DFT results

Task: estimate the PET-MAD-S 1.6 (machine-learned potential) result for monoclinic Cd3Al2GaSb3Te3 [Cm, No. 8].
Answer: transverse acoustic velocity vT in polycrystalline form 1.974 km s⁻¹ and θD from the mean sound velocity 206.5 K

Task: estimate the DFT-PBEsol result for La2Ga2TeSe3 [Pm].
Answer: transverse acoustic velocity vT in polycrystalline form 2.444 km s⁻¹ and θD from the mean sound velocity 276.6 K

Task: estimate the DFT-PBEsol result for orthorhombic Cd2Zn2SSe3 [Amm2, No. 38].
Answer: transverse acoustic velocity vT in polycrystalline form 2.006 km s⁻¹ and θD from the mean sound velocity 231.7 K

Q: What does DFT (r2SCAN) give for tetragonal AgAlO2 [I-42d, No. 122]?
A: The transverse acoustic velocity vT in polycrystalline form is 2.249 km s⁻¹ and the θD from the mean sound velocity is 325.3 K.

Task: estimate the DFT (r2SCAN) result for orthorhombic WMoIrPt [Pmmm, No. 47].
Answer: transverse acoustic velocity vT in polycrystalline form 3.190 km s⁻¹ and θD from the mean sound velocity 427.6 K

Task: estimate the DFT-PBEsol result for rhombohedral Ga3Al3B2P8 [R3m, No. 160].
Answer: transverse acoustic velocity vT in polycrystalline form 4.140 km s⁻¹ and θD from the mean sound velocity 522.0 K

Q: What does hybrid DFT (HSE06) give for Li3NbSe2Te2 [Cmm2]?
A: The transverse acoustic velocity vT in polycrystalline form is 1.270 km s⁻¹ and the θD from the mean sound velocity is 130.2 K.

Q: What does DFT (r2SCAN) give for orthorhombic TaNi2 [Immm, No. 71]?
A: The transverse acoustic velocity vT in polycrystalline form is 2.595 km s⁻¹ and the θD from the mean sound velocity is 369.3 K.

Task: estimate the Stillinger-Weber (force field) result for triclinic Cd2Hg4Se3S3 [P1, No. 1].
Answer: transverse acoustic velocity vT in polycrystalline form 1.901 km s⁻¹ and θD from the mean sound velocity 212.4 K

Q: What does HISS give for tetragonal CaFe2Al3 [P4/mmm, No. 123]?
A: The transverse acoustic velocity vT in polycrystalline form is 3.788 km s⁻¹ and the θD from the mean sound velocity is 485.7 K.

Task: estimate the Stillinger-Weber (force field) result for triclinic Hg4Zn4Se7S [P1, No. 1].
Answer: transverse acoustic velocity vT in polycrystalline form 1.850 km s⁻¹ and θD from the mean sound velocity 211.4 K

Task: estimate the DFT-PBEsol result for orthorhombic VWRhPd [Pmmm, No. 47].
Answer: transverse acoustic velocity vT in polycrystalline form 3.250 km s⁻¹ and θD from the mean sound velocity 447.7 K